With DFT-r2SCAN, we obtain for BaLaNi2P2 (P-3m1) a volume of 20.6 Å³/atom.
With rev-vdW-DF2, we obtain for K2PbBr4 (C2/m) (remark: doubtful: it relaxed to a cell whose proportions differ from the given one's by over 8%) a lowest optical phonon at the zone centre (negative if imaginary) of 37.59 cm⁻¹.
Calculations on Al4TeS5 (P1) with vdW-DF-cx (remark: doubtful: it includes the strain energy of another functional's geometry) yield an energy of mixing from Al2Te3 and Al2S3 in the Cc structure of 26.95 meV/atom.
Calculations on In2AlAsSb2 (I-4m2) with PET-OMat-S (machine-learned potential) yield a volume of 32.0 Å³/atom.
With DFT-r2SCAN, we obtain for CdY4Se7 (Cm) a theoretical smallest direct gap of 1.589 eV.
With DFT-PBEsol, we obtain for SrGeS2 (R-3m) an elastic constant C33 of 99.74 GPa, an elastic constant C44 of 52.91 GPa, a Poisson's ratio (Hill average) of 0.252, a longitudinal speed of sound in a polycrystal of 5.234 km/s, a transverse speed of sound in a polycrystal of 3.016 km/s and an elastic Debye temperature of 350.0 K.
Calculations on ZrPdGa (P-6m2) with DFT-r2SCAN yield a density of 8.583 g/cm³, a mean distance to the nearest neighbour of 2.696 Å, a lattice constant a of 4.427 Å, a lattice constant c of 3.048 Å and a mean distance from the Zr site to its 14 nearest neighbours of 2.986 Å.
Calculations on GaAl2N3 (P-3m1) (at 8 GPa) with DFT-r2SCAN yield a change in volume of -2.790 %.